Computed values

monoclinic YMoN3 (P21/m, #11), (110)-oriented surface, 8.9 Å film
functional: DFT (LDA)
electron affinity: 4.39 eV

TlI3 (Pnma), (001) surface, 19.1 Å film
functional: DFT-PBEsol
electron affinity: 4.52 eV